DFT results

Calculations on an O interstitial (O_i) in 4H-SiC (4H polytype, -2 charge state, defect concentration 1×10²⁰ cm⁻³, free-carrier scattering neglected) with HSE06 (partly with r2SCAN force constants) + T-matrix and Boltzmann transport (remark: the same calculation in r2SCAN missed its lab check on dopants that give free carriers; the defect's scattering is probably a little low) yield a mean phonon-defect scattering rate (2 THz) of 0.21 ns⁻¹, a mean phonon-defect scattering rate (3 THz) of 1.0 ns⁻¹, a mean phonon-defect scattering rate (4 THz) of 3.3 ns⁻¹, a mean phonon-defect scattering rate (6 THz) of 18 ns⁻¹, a mean phonon-defect scattering rate (8 THz) of 78 ns⁻¹ and a mean phonon-defect scattering rate (12 THz) of 68 ns⁻¹.